{"formula": "monoclinic Pd3Pt6ScY2", "sg": "C2/m", "xc": "r²SCAN", "average distance from Y to its 12 nearest neighbors [Å]": 2.883, "average distance from Sc to its 12 nearest neighbors [Å]": 2.844}
{"formula": "YScB4", "sg": "Pmma", "case": "2 + 2 superlattice", "xc": "r²SCAN", "average distance from Y to its 12 nearest neighbors [Å]": 2.651}